Simulation summary

Task: estimate the PBEsol result for Mg at the Σ7 (0001) twist grain boundary in hcp Ru (0.75 solute atoms per nm²) (remark: the same calculation in r2SCAN missed its lab check).
Answer: segregation energy from its most stable site in bulk Ru (negative if bound) (most stable site) -0.76 eV